DFT results

[DFT-HSE06] tetragonal YCoAl5 (P4/mmm), at the lattice parameters of ScCoAl5: electronic density of states near the Fermi level (within about 0.2 eV) = 0.215 states/eV per atom
[DFT-HSE06] rhombohedral Lu2SiS (R-3m), at the lattice parameters of Sc2SiS: electronic density of states near the Fermi level (within about 0.2 eV) = 0.245 states/eV per atom, avg. Fermi velocity vF = 5.722 10⁵ m/s
[mBEEF] orthorhombic Sr2GaSi3 (Pmm2): electronic density of states near the Fermi level (within about 0.2 eV) = 0.412 states/eV per atom
[SCAN] cubic Pd3Zn (Pm-3m) (remark: doubtful): electronic density of states near the Fermi level (within about 0.2 eV) = 0.980 states/eV per atom
[DFT-PBEsol] orthorhombic CdSn4Se4Te (Imm2), at the lattice parameters of CdZn4Se4Te: electronic density of states near the Fermi level (within about 0.2 eV) = 0.420 states/eV per atom
[DFT-HSE06] V6ZnSb (Pm-3): electronic density of states near the Fermi level (within about 0.2 eV) = 1.078 states/eV per atom
[DFT-PBEsol] rhombohedral InAu2Sb (R-3m): electronic density of states near the Fermi level (within about 0.2 eV) = 0.436 states/eV per atom, avg. Fermi velocity vF = 11.07 10⁵ m/s
[optPBE-vdW] TaRh2 (Cmcm): electronic density of states near the Fermi level (within about 0.2 eV) = 0.832 states/eV per atom
[OFR2] rhombohedral Hf2In2N (R-3m): electronic density of states near the Fermi level (within about 0.2 eV) = 0.372 states/eV per atom
[WC] tetragonal SrZn2Al2 (P4/mmm): electronic density of states near the Fermi level (within about 0.2 eV) = 0.316 states/eV per atom, VRH shear modulus G = 48.66 GPa, E_VRH = 116.4 GPa, C11 = 130.1 GPa, C12 = 6.95 GPa, C13 = 47.91 GPa
[WC] tetragonal Ti2Ni (I4/mmm), under biaxial strain of -1.2% in the (001) plane: electronic density of states near the Fermi level (within about 0.2 eV) = 0.815 states/eV per atom, avg. Fermi velocity vF = 3.209 10⁵ m/s
[optB88-vdW] trigonal Ir2Cd3 (P-3m1): electronic density of states near the Fermi level (within about 0.2 eV) = 0.726 states/eV per atom
[DFT-r2SCAN] Al5As2Sb3 (R-3m), -3% biaxial strain in the (11-20) plane, other dimensions held: electronic density of states near the Fermi level (within about 0.2 eV) = 0.357 states/eV per atom, energy difference ΔE with respect to the unstrained lattice = 21.67 meV atom⁻¹, average in-plane stress (tensile positive) = -5.867 GPa
[DFT-r2SCAN] tetragonal PtCuAl2 (I-4m2): electronic density of states near the Fermi level (within about 0.2 eV) = 0.217 states/eV per atom, avg. Fermi velocity vF = 8.561 10⁵ m/s, free-carrier plasma energy averaged over all directions = 6.118 eV, ωp (basal plane) = 6.739 eV, ħω_p,c = 4.633 eV, product of resistivity and electron mean free path, averaged over directions = 14.43 10⁻¹⁶ Ω m²
[DFT-PBEsol] cubic TaHfWMo (F-43m): electronic density of states near the Fermi level (within about 0.2 eV) = 1.122 states/eV per atom, avg. Fermi velocity vF = 5.655 10⁵ m/s, VRH shear modulus G = 64.47 GPa, E_VRH = 175.9 GPa, C11 = 309.8 GPa, C12 = 168.2 GPa
[DFT-HSE06] hexagonal BaGeP (P-6m2): electronic density of states near the Fermi level (within about 0.2 eV) = 0.365 states/eV per atom, avg. Fermi velocity vF = 7.699 10⁵ m/s